gaseous MgPh2 by PBE0-D3(BJ) -> magnitude of the dipole moment 0.01 D, HOMO eigenvalue -6.78 eV, computed HOMO-LUMO separation 5.98 eV, zero-point vibrational correction 472.3 kJ/mol, standard-state entropy at 298 K 450 J/(mol K), harmonic wavenumber of the strongest infrared band 441 1/cm
the reaction H2* → 2 H* on Ni(111) by harmonic transition-state theory on r2SCAN+rVV10//rev-vdW-DF2 (remark: the same calculation in rev-vdW-DF2 missed its lab check on barriers; it probably has a faster way to split) -> log10 of the forward rate constant in s⁻¹ at 200 °C 13.0, log10 of the forward rate constant in s⁻¹ at 300 °C 13.1, log10 of the forward rate constant in s⁻¹ at 400 °C 13.1, 300 °C reverse rate constant per site at unit coverages, log10(k/s⁻¹) 6.6, log10 of the reactive sticking coefficient at 300 °C 0.0
initially bare α-Al2O3(0001), after adsorbing 10.2 HCl per nm², 1.37 nm² cell by r2SCAN+rVV10 (remark: a rebuilt layer, which a real surface needn't reach; from a provisional projection) -> initial mean ICOHP of intact O–Al backbonds, surface O later bonded to 1 added H -5.44 eV, mean ICOHP per intact O–Al back bond in the modified surface, surface O carrying 1 added H -4.81 eV
unsupported 6-cation-layer Hf$_{0.5}$Zr$_{0.5}$O$_{2}$ (110) slab cleaved from the tetragonal P42/nmc phase, Miller indices referred to a 3.6 × 3.6 × 5.2 Å cell, alternating Hf and Zr planes, 1 HCl adsorbed per 26 Å² cell on each surface by HSE06 on r2SCAN+rVV10 geometries (remark: not checked against measurements) -> parent bulk phase energy with the monoclinic (P21/c) bulk set to zero 124.8 meV per cation
Al5W in P6322, Al on W's site paired with one W vacancy by RPBE + transition-state theory with r2SCAN vibrations (remark: the same calculation in r2SCAN missed its lab check on diffusion in compounds; its lowest form is Al vacancy plus 2 × Al on W's site) -> base-10 logarithm of the point-defect diffusivity (cm²/s) at 300 °C for migration within the basal plane -37.0
gas-phase protolysis Pt(MeCp)(CH3)3 + H2O2 → Pt(MeCp)(CH3)2(OOH) + CH4 by ωB97M-V//ωB97X-D3(BJ) (remark: this method missed its lab check on transition metals' reaction enthalpies) -> enthalpy of reaction at 298 K -4.0 kJ/mol, reaction Gibbs free energy (T = 100 °C, p = 1 bar) 9.3 kJ/mol, reaction Gibbs free energy (T = 200 °C, p = 1 bar) 12.6 kJ/mol, reaction Gibbs free energy (T = 300 °C, p = 1 bar) 15.7 kJ/mol, reaction Gibbs free energy (T = 400 °C, p = 1 bar) 18.9 kJ/mol
hydroxylated hexagonal La2O3(0001), with 10.0 OH per nm², etch step *La + *OH + HBr(g) → *La-Br + H2O(g) (HBr turning OH into H2O), simulation cell with a 1.20 nm² cross-section parallel to the surface by rev-vdW-DF2//r2SCAN+rVV10 (remark: not checked against measurements; a better way to the gas may need less; a higher saddle may lie on the way; a lower path may exist; the saddle covers only a later part of the step; the saddle may be that of another motion; the surface has many forms, and lower ones may exist; the surface is metastable, as it has a lower form) -> E$_{a}$,overall (largest rise from any state to a later one, incl. desorption) 0.89 eV
vacant O site near the boundary between Al$_{2}$O$_{3}$ and GaN(0001), 1.7 Å into amorphous Al$_{2}$O$_{3}$ from interface 2 (N face, (000-1), of GaN), site bonded to 3 Al by HISS (remark: one site in one model; a metastable level in HSE06; the defect moves or rebonds away from this site; the same calculation in HSE06 missed its lab check) -> ε(+1/0) − E$_{VBM}$, GaN 2.26 eV